Calculated properties

Na4GdSn6 (P63/mmc)
functional: PBE+U
lattice constant a: 10.24 Å
c-axis lattice parameter: 7.006 Å

HgZnSe2 (P3m1)
functional: optB88-vdW
remark: without LO-TO splitting
maximum zone-center phonon frequency (no LO-TO splitting): 215 cm⁻¹